Simulation summary

According to r²SCAN+U, at the ground state's structure, K3GdI6 in C2 has an estimated depth of the Ce³⁺ 5d level below the conduction band edge of 0.73 eV.
At the r²SCAN+U, at the ground state's structure level, La4Ga2O9 in P21/c shows an estimated depth of the Ce³⁺ 5d level below the conduction band edge of -0.02 eV.
According to PBEsol, at the ground state's structure, LaZn2PN4 in I-42m has an estimated depth of the Ce³⁺ 5d level below the conduction band edge of -0.27 eV.
At the r²SCAN+U, at the ground state's structure level, Gd3(BO3)2F3 in C2/c shows an estimated depth of the Ce³⁺ 5d level below the conduction band edge of 0.73 eV.
At the r²SCAN+U, at the ground state's structure level, La2Zr2O7 in Fd-3m shows an estimated depth of the Ce³⁺ 5d level below the conduction band edge of 0.17 eV.
According to r²SCAN+U, at the ground state's structure, YAlSiO5 in Pbam has an estimated depth of the Ce³⁺ 5d level below the conduction band edge of 0.61 eV.
According to r²SCAN+U, at the ground state's structure, NaYO2 in R-3m has an estimated depth of the Ce³⁺ 5d level below the conduction band edge of 0.63 eV.
According to r²SCAN+U, at the ground state's structure, witherite (BaCO3) in Pnma has an estimated depth of the Ce³⁺ 5d level below the conduction band edge of 1.25 eV.
According to r²SCAN+U, at the ground state's structure, LiSrMgGaS4 in I-4 has an estimated depth of the Ce³⁺ 5d level below the conduction band edge of 1.09 eV.
According to r²SCAN+U, at the ground state's structure, Gd3YO6 in R-3 has an estimated depth of the Ce³⁺ 5d level below the conduction band edge of -0.11 eV.
At the PBEsol, at the ground state's structure level, BaSrSiS4 in Pnma shows an estimated depth of the Ce³⁺ 5d level below the conduction band edge of 0.97 eV.
At the r²SCAN+U, at the ground state's structure level, SrLu2O4 in Pnma (site: Sr) shows an estimated depth of the Ce³⁺ 5d level below the conduction band edge of 0.84 eV.